First-principles data

Within r2SCAN on HSE06 geometries, the $\mathrm{N_{i}}$ defect in m-hafnia (charge +2, spin 1/2, about C1 symmetry, nucleus: Hf with 7 O at 2.03 to 2.43 Å, 3.28 Å from the atom with the most spin) (remark: the isotropic part lacks core polarization) is found to have a Hf-177 isotropic HFCC of 11.2 MHz and a ¹⁷⁷Hf anisotropic hyperfine parameter b (A∥ = a + 2b) of 1.21 MHz.